Formula, Symmetry, Case, Method, Remark, E_surf [J m-2], measured
hexagonal silicon carbide, P6_3/mmc, "(10-10)-oriented surface, 4.9 Å film", PBE+rVV10L, doubtful: it includes the strain energy of another functional's geometry, 2.9, "SiC (hexagonal, P63mc): mean surface energy = 3 J/m²"
tetragonal hafnia, P4_2/nmc, "(100)-oriented surface, 5.4 Å film", rev-vdW-DF2, doubtful: it includes the strain energy of another functional's geometry, 2.2, -